DFT results

## low-density amorphous InGaZnO4 (5.53 g/cm³), Zn atom (neighbours O at 1.93, 1.95, 1.97 and 2.01 Å; nearest metal In at 3.11 Å; 2.96 Å from the defect) at interstitial H (charge 0; as H on metal; nearest metals In at 2.1 Å, In at 2.7 Å, In at 2.8 Å, Zn at 3.0 Å and In at 3.4 Å)
DFT-r2SCAN results
remark: a learned potential made the glass; this form is never the stable one in HSE06
s-projected atomic spin population (PAW sphere): -0.002 electrons
atomic p spin population (PAW sphere): -0.002 electrons
spin-up minus spin-down d occupation in the atom's PAW sphere: 0.003 electrons